Compound & Space group & Case & Method & Remark & Result \\
\hline
breaking of the Ta-O bond in a cluster model of Ta$_{2}$O$_{5}$, TaO(OH)$_{2}$-OTaO(OH)$_{2}$, on reaction with F⁻ in the aqueous phase & - & microsolvated by 6 extra waters, 1 mol/L etchant, metal binds the entering ligand first & ωB97M-V/C-PCM//B3LYP-D4 & this method missed its lab check; includes the metal's uptake of water; the metal may hold too few waters; forms with a further bridge, which can be much lower, were left out & ΔG(separated reactants → product complex) at 25 °C -163.5 kJ mol⁻¹ \\
Al(N(CH$_{3}$)$_{2}$)3* → Al(N(CH$_{3}$)$_{2}$)2* + N(CH$_{3}$)$_{2}$* on the Al-terminated (100) surface of RuAl with 16.1 O/nm² preadsorbed & - & 1.61 nm² of surface per periodic cell & harmonic transition-state theory on RPBE//rev-vdW-DF2 & the surface itself rearranges; the layer rearranges into a lower form than its reference; counts from the reactant's rearranged layer; the top may be too high, as its layer is in a higher form than the reactant's; may include a further rebuilding of the surface; only an estimate, as no saddle converged; may be too fast, as any rise to the separated fragments isn't counted & lg(k$_{fwd}$/s⁻¹) at 200 °C 0.2; lg(k$_{fwd}$/s⁻¹) at 300 °C 2.6; lg(k$_{fwd}$/s⁻¹) at 400 °C 4.2 \\
cristobalite-like GeSe$_{2}$ & I$\bar{4}$2d & tellurium-on-selenium substitution (TeSe) & DD-RSH-CAM & - & nearest-neighbor Te-Ge distance (charge state +1) 2.62 Å; off-center distance of the Te dopant, charge state +1 0.39 Å; nearest-neighbor Te-Ge distance (charge state 0) 2.55 Å; off-center distance of the Te dopant, charge state 0 0.20 Å; nearest-neighbor Te-Ge distance (charge state -2) 2.56 Å; off-center distance of the Te dopant, charge state -2 0.57 Å \\
hexagonal La2O3 & P-3m1 & Al on La's site next to Zr on La's site, charge +1, C1 but nearly Cs symmetry, local vibrational mode: the 4th highest of 4 found about its light atoms, mainly a stretch of O-Al & r2SCAN & its lab check passed, but had no case like this & change in harmonic vibrational frequency on ¹⁸O labelling of one ¹⁶O lying 1.81 Å from the Al of the defect -15.5 1/cm \\
HfZrO$_{4}$ & Pc & nitrogen–yttrium defect pair (NO–YZr), polar orthorhombic phase, Hf and Zr in alternate (001) planes, charge +1, spin 1/2, on the O site with 2 Hf and 1 Zr at a mean 2.11 Å, about C1 symmetry, nucleus: O with 1 N at 1.36 Å, 1 Hf at 2.10 Å and 1 Zr at 2.26 Å, 1.36 Å from the atom with the most spin & r²SCAN on HSE06 geometries & in a test radical the isotropic part was over 25% off the all-electron value & isotropic ¹⁷O hyperfine constant A$_{iso}$ -34.6 MHz; electron–nuclear dipolar coupling constant T for ¹⁷O (A∥ = A$_{iso}$ + 2T) -38.8 MHz \\
Mg-substituted m-phase Hf$_{0.5}$Zr$_{0.5}$O$_{2}$ (P21/c) with a Mg cation fraction of 6.25% and a compensating O-vacancy fraction of 3.12% & - & polar-phase (001) in-plane lattice, ε$_{∥}$ = -2%, this phase in its lowest-energy epitaxial orientation, single quasirandom Hf$_{15}$Zr$_{15}$Mg$_{2}$O$_{62}$ supercell & r²SCAN+rVV10 & not checked against measurements & energy relative to the polar orthorhombic Pca2_1 film -29.1 meV per formula unit \\
aqueous [Hf(C4H3O5)(OH)(H2O)3] & - & distorted capped octahedral, singlet, ligand bound by 1 alcohol O and 2 carboxyl O; ligand, in any protonation state: L-malate & B3LYP-D4/C-PCM with no outer waters & - & interatomic distance between Hf and the ligand's alcohol O 2.040 Å; shortest Hf–O(carboxyl) bond length 2.132 Å; longest Hf–O coordination bond length to a carboxyl donor atom 2.217 Å; r(Hf-OH) 2.037 Å; shortest bond distance between hafnium and an aqua ligand 2.267 Å; length of the longest hafnium–water bond 2.288 Å \\
SnF$_{4}$(001) surface & - & top Sn atom (originally bonded to 6 F) carrying 2 OH (the surface has 2 F fewer), simulation cell with a 1.65 nm² cross-section parallel to the surface & r²SCAN+rVV10 & - & Bader charge of the Sn atom 2.80 e; summed ligand Bader charge -1.23 e; outward relaxation of the Sn atom 0.04 Å; shortest Sn-surface bond distance, d$_{min}$ 2.04 Å; number of bonds anchoring the tin atom to the surface that remain 2 \\